Calculations on a neutral Al antisite on the Sc site in intermetallic ScTiAl6 (No. 123) (32-atom supercell, elemental reference states) with HSE06 hybrid DFT (remark: doubtful: it includes the strain energy of another functional's geometry) yield a defect formation enthalpy ΔHf of 2.78 eV.
With r2SCAN-L, we obtain for a neutral vacant Au site (site 1 of 4) in gold indium antimonide (Au4In3Sb3) (No. 156) (30-atom supercell, elemental reference states) (remark: doubtful: it includes the strain energy of another functional's geometry) a defect formation enthalpy ΔHf of 0.33 eV.
With r2SCAN meta-GGA, we obtain for Mo-site Cr in intermetallic Ti2MoPd (No. 123) (1 of 8 replaced) a substitution energy E_sub of 0.63 eV.
Calculations on V4Cr4Mo (Cm) with DFT (PBEsol) yield a mean atomic volume of 12.3 Å³/atom.